Calculations on Re at the Σ3 (110) twist grain boundary in bcc Mo (one solute atom per 0.84 nm²) with PBEsol (remark: only its sign in r2SCAN was checked against measurements) yield a Rice-Wang change in cleavage work per impurity atom (negative when embrittling), impurity left in place on cleavage of 0.15 eV. Calculations on Mg at the Σ13 (320)[001] symmetric tilt grain boundary in fcc Cu (one solute atom per 0.69 nm²) with PBEsol (remark: only its sign in r2SCAN was checked against measurements) yield a Rice-Wang change in work of separation per solute atom, solute at its most stable site on either fracture surface (negative if embrittling) of -0.24 eV. Calculations on the Cu-doped (20-21)[1-210] symmetric tilt GB in hcp Ru (A = 0.72 nm² per solute) with RPBE (remark: only its sign in r2SCAN was checked against measurements) yield a Rice-Wang change in cleavage work per impurity atom (negative when embrittling), impurity left in place on cleavage of -0.55 eV.